{"formula": "Ga2ScN3", "sg": "P63mc", "case": "As substituting for N (next to 3 Ga and 1 Sc), 1 in 24", "xc": "PBE", "ΔE_sub [eV]": 1.73}